| compound | system | theory | result |
|---|---|---|---|
| antifluorite disodium oxide(111) slab | 16.0 Å thick | DFT-PBEsol | average nearest-neighbour interatomic distance 2.396 Å; vertical distance between the film's topmost and bottommost nuclei 14.40 Å; shortest interatomic contact 2.395 Å |
| ordered Sc0.5Al0.5N | slab cut parallel to the (110) plane, film thickness ~8 Å, {100}-oriented with respect to the parent cubic axes, Lu in place of the outermost Sc | DFT (LDA) | average nearest-neighbour interatomic distance 2.042 Å; distance between the outermost atomic planes 6.832 Å; substituent–host NN distance in the slab 2.138 Å |